Computed values

Within DFT (LDA), Pb8S2TeSe5 [I4/mmm] (remark: doubtful: it includes the strain energy of another functional's geometry) is found to have an energy of mixing from Pb4STe3 and Pb4SSe3 in the P4/mmm structure of 8.647 meV/atom.